Simulation summary

cubic tantalum nitride; LDA (VWN); DOS(E_F): 0.369 states/eV per atom; mean carrier speed at the Fermi energy: 10.29 10⁵ m/s
Zn2PBr, isolated sheet, uniaxial strain ε_xx = +1.5%, x ∥ shortest lattice vector; revPBE+SOC (remark: doubtful); electron affinity: 3.76 eV